Compound & Case & Method & Remark & Ground-state QTAIM charge of Ni [e] & Bader charge on core-ionised Ni, counting the hole's positive charge [e] \\
\hline
pristine NiSi(010) in the Pnma setting with b as the smallest lattice parameter & surface Ni atom (bonded to 4 Si, and to N of the adsorbate; level with the adsorbate-free surface's top heavy atom) beside reacted NF3 (split into N (on Ni and Si) and 3 × F (on Si)), coverage 0.89 × 10¹⁴ cm⁻² & r2SCAN on r2SCAN+rVV10 geometries & the thin slab distorts; the surface is metastable, as it has a lower form; other products may be lower & -0.10 & 0.20 \\
bare NiAl(110) & surface Ni atom (bonded to 6 Al and 4 Ni, and to I of the adsorbate; 0.1 Å below the adsorbate-free surface's top heavy atom; one of 2 alike) beside reacted HI (split into I (on Al and Ni) and H (on Ni)), coverage 1.08 per nm² & r2SCAN on r2SCAN+rVV10 geometries & other products may be lower & -1.48 & -0.67 \\